Computed values

crystal  space group  system  theory  remark  result  expt.
ScAl3O6 (scandium aluminum oxide)  R3  under biaxial strain of -1% in the (0001) plane  rigid-ion Morse (force field)  -  average volume per atom 9.1 A^3/atom  -
YScTa2O8  P2  -  PBE  doubtful  hole conductivity effective mass (directional harmonic mean) 2.748 m0  -
ordered Si0.5Ge0.5  P-3m1  under biaxial strain of +3% in the (0001) plane  PET-OMAD-S (machine-learned potential)  -  ΔE vs. the undeformed cell 19.70 meV per atom; average in-plane normal stress (+ tensile, − compressive) 4.736 GPa  -
MoTe2  P21/m  -  HSEsol  -  calculated band gap 0.00 eV  MoTe2 (1T', P21/m): optical gap = 0.06 eV (monolayer, mechanically exfoliated, approximate, FTIR absorption)
WRu3O8 (tungsten ruthenium oxide)  Pmmm  under biaxial strain of -0.5% in the (001) plane  LDA  -  density of states within about 0.4 eV of the Fermi energy 0.696 states/eV per atom; ΔE vs. the undeformed cell 1.142 meV per atom; average in-plane normal stress (+ tensile, − compressive) -3.558 GPa  -
alpha-cristobalite SiO2  P41212  -  LAK  doubtful: it includes the strain energy of another functional's geometry  energy relative to the Cc phase -1.36 meV per atom  -
TiMo2NiGe8 (titanium molybdenum nickel germanide)  Pm  under biaxial strain of -1% in the (010) plane  PBE  -  average volume per atom 16.1 A^3/atom  -
CuBiAsCl  R3m  P = 1 GPa  PBE+D3(BJ)  -  lattice constant a 3.862 Å; unit-cell edge length c 24.09 Å; density 6.130 g/cm3; average nearest-neighbor distance 2.437 Å; d_min(As–first shell) 2.334 Å; distance from As to its farthest first-shell neighbor 2.334 Å  -